Computed values

Task: estimate the r2SCAN on r2SCAN+rVV10 geometries result for a surface N atom (bonded to H and Si, and to Si of the adsorbate; donating an H bond to N; level with the adsorbate-free surface's top heavy atom) beside the adsorbed product of the step N-SiCl3* + NH3 → N-SiCl2(NH2)* + HCl (earlier: SiCl4 binds at N-H and loses Cl as HCl) on NH2- and NH-covered beta-phase Si3N4(0001) (6.0 and 6.0 per nm², respectively) (at a coverage of 0.67/nm²) (remark: the product may have lower forms).
Answer: N Bader charge (ground state) -2.03 e and Bader charge of N with the core hole (hole charge included) -1.63 e